DFT results

LAK on r2SCAN geometries gives an O atom (bonded to 2 In and 1 Ga; 3.33 Å from the defect) at an O vacancy holding one H (charge +1; as H on metal; the missing O was bonded to 1 In, 1 Ga and 2 Zn; nearest metals Ga at 1.9 Å, Zn at 2.0 Å, In at 2.3 Å, Zn at 2.6 Å and Ga at 3.5 Å) in InGaZnO₄ (amorphous, low density, 5.53 g/cm³) (remark: such values missed their lab check; a learned potential made the glass) a quadrupole coupling C_Q of ¹⁷O of 3.99 MHz.